Calculated properties

Formula; Symmetry; Theory; Result
Ca4PtO6; R-3c; hybrid DFT (HSE06); calculated lowest direct bandgap 4.20 eV
Lu2GeTe; I41/amd; r²SCAN+rVV10; B_0 69 GPa